DFT results

We ran r²SCAN on CoNi6Al [P4/mmm] and found that its Al quadrupolar coupling magnitude is 0.325 MHz and its position of the highest-frequency peak in the aluminum NQR spectrum is 0.098 MHz.